bare TiO2-terminated tetragonal SrTiO3(001) after adsorption of 7.4 HF per nm², reaction HF(g) → HF(surface, split or whole), 1.21 nm² supercell by HSE06//r2SCAN+rVV10 (remark: not checked against measurements; a rebuilt layer, which a real surface needn't reach) -> coverage-averaged reaction energy, 0 → this coverage -1.64 eV, average reaction energy from 5.0 per nm² to this coverage -1.33 eV
F/Au(111) with 6.9 F atoms nm⁻² adsorbed on the originally clean surface, reaction 1/2 F2(g) → F(surface), 0.87 nm² supercell by rev-vdW-DF2//r2SCAN+rVV10 (remark: r2SCAN+rVV10 missed its lab check; a rebuilt layer, which a real surface needn't reach) -> coverage-averaged reaction energy, 0 → this coverage -1.65 eV, average reaction energy from 4.6 per nm² to this coverage -1.60 eV
Cl/Rh(100) with 13.9 Cl atoms nm⁻² adsorbed on the originally clean surface, reaction Cl(g) → Cl(surface), 1.15 nm² supercell by RPBE//r2SCAN+rVV10 (remark: r2SCAN+rVV10 missed its lab check; a rebuilt layer, which a real surface needn't reach; r2SCAN+rVV10's magnetism here may be an artefact) -> coverage-averaged reaction energy, 0 → this coverage -2.23 eV
initially unpassivated GaAs(110) with hydrogen adsorbed to an areal density of 4.4 atoms/nm², reaction H(g) → H(surface), 1.35 nm² supercell by rev-vdW-DF2//r2SCAN+rVV10 (remark: r2SCAN+rVV10 missed its lab check on metals) -> coverage-averaged reaction energy, 0 → this coverage -2.49 eV
initially unpassivated InP(110) with chlorine adsorbed to an areal density of 2.7 atoms/nm², reaction Cl(g) → Cl(surface), 1.47 nm² supercell by r2SCAN+rVV10 (remark: this method missed its lab check on metals; a rebuilt layer, which a real surface needn't reach) -> coverage-averaged reaction energy, 0 → this coverage -3.37 eV
Br/Ru(10-10) with 8.7 Br atoms nm⁻² adsorbed on the originally clean surface, reaction Br(g) → Br(surface), 0.92 nm² supercell by RPBE//r2SCAN+rVV10 (remark: r2SCAN+rVV10 missed its lab check; r2SCAN+rVV10's magnetism here may be an artefact) -> coverage-averaged reaction energy, 0 → this coverage -2.63 eV
Ge(111) with a full top-site Cl termination (one Cl per top Ge atom) after adsorbing 9.6 Cl per nm², reaction HCl(g) → Cl(surface) + 1/2 H2(g), 1.25 nm² supercell by r2SCAN+rVV10 (remark: this method missed its lab check on metals; a rebuilt layer, which a real surface needn't reach) -> coverage-averaged reaction energy, 0 → this coverage -0.23 eV
GaN(0001) after 3.8 HF per nm² adsorb on a surface having three Ga–OH and one Ga–H2O per four top-layer Ga atoms, reaction HF(g) → HF(surface, split or whole), 1.05 nm² supercell by r2SCAN+rVV10 (remark: not checked against measurements; a rebuilt layer, which a real surface needn't reach; the polar slab has an unscreened field; the starting surface has a lower form) -> coverage-averaged reaction energy, 0 → this coverage -1.54 eV, average reaction energy from 1.9 per nm² to this coverage -1.43 eV